DFT results

HfZr3CN3 (space group P4mm) was studied in DFT-PBEsol (remark: without LO-TO splitting), where its top zone-centre optical mode equals 567 1/cm.
A neutral Pt antisite on the Mg site (site 3 of 3) in Pt₆MnMg₅ (space group #71) (relative to the pure elements, supercell of 24 atoms) was studied in MACE-MPA-0 (machine-learned potential), where its formation energy equals 1.3 eV.
Within AM05, Bi substituting for As (site 3 of 3) in InGa7P2As6 (space group Cmm2) (1 in 12) is found to have a computed largest energy gap near the Fermi level of 0.255 eV and a computed HOMO-LUMO gap of 0.255 eV.
Within DFT (r2SCAN), Tl substituting for In in Ba2Mg4InGa3 (space group P-4m2) (1 in 4) is found to have a cell length a of 4.797 Å, a lattice constant c of 11.72 Å, a mean dopant–neighbour distance over the 4 closest atoms of 2.882 Å and a ΔV_atom/V_atom of 0.077 %.
Within DFT-PBEsol, VTa₃Hf₂C₆ (100) (space group #12) (14.1 Å thick film) is found to have a surface energy γ of 3.8 J/m^2.
Within DFT (r2SCAN), Sn₈AgAu₄Pd₃ (space group #164) is found to have a cell length a of 4.218 Å and a lattice constant c of 22.60 Å.
Within DFT (r2SCAN), a neutral Na vacancy (site 1 of 2) in Na2TlSbI6 (space group R3) (30-atom cell) (remark: doubtful: the moment doesn't fit the electron count, so bands are partly filled on this k-mesh) is found to have a total spin magnetic moment of the cell of 0.556 μ_B and a maximum spin magnetic moment on a single atom of 0.100 μ_B.
A neutral Ni vacancy in Zr4NiGa (space group I422) (24-atom cell) was studied in DFT (r2SCAN), where its electronic density of states near the Fermi level (within about 0.4 eV) equals 1.043 states/eV per atom.
A Ge substitutional on Al (site 3 of 4) in ordered Ga₀.₂Al₀.₈P₀.₄As₀.₆ (space group #8) (on 1 of 12 sublattice sites) was studied in OFR2 (remark: doubtful: it includes the strain energy of another functional's geometry), where its ΔE_sub equals 2.1 eV.
Within WC, neutral interstitial B in ZnCa₃ (space group #63) (supercell of 24 atoms) is found to have an electronic density of states near the Fermi level (within about 0.4 eV) of 0.955 states/eV per atom.
VMoMn2Co12 (space group Imm2) was studied in MACE-MPA-0 (machine-learned potential), where its E_form equals 0.0 eV per atom.
A neutral native I interstitial in potassium iododichloride (space group #166) (supercell of 28 atoms) was studied in M05-2X, where its computed largest energy gap near the Fermi level equals 4.483 eV, its computed HOMO-LUMO gap equals 4.483 eV, its total spin magnetic moment of the cell equals 1 μ_B and its maximum spin magnetic moment on a single atom equals 0.542 μ_B.
Sc4Co (space group I4/m) was studied in DFT-PBEsol, where its computed bandgap energy equals 0.0 eV.
Measurements on GeSe2 (amorphous) find a shear modulus of 10 GPa and a Young's modulus of 27.5 GPa. GeSe2 (space group Fdd2) was studied in GAM, where its Voigt–Reuss–Hill shear modulus equals 11.66 GPa, its modulus of elasticity (Hill average) equals 28.63 GPa, its ν (Hill average) equals 0.227, its longitudinal wave velocity of the polycrystalline aggregate equals 2.812 km/s, its polycrystalline transverse sound velocity equals 1.671 km/s and its θD from elastic constants equals 176.2 K.
A nanosheet of Pt₂ZrSe₄Te₂ (space group #8) (1-layer-thick film) was studied in rVV10, where its electronic density of states near the Fermi level (within about 0.2 eV) equals 0.272 states/eV per atom.
A sheet of In2PbF4 (space group I4/mmm) (2 layers) was studied in HISS+SOC, where its computed Eg (direct) equals 2.539 eV.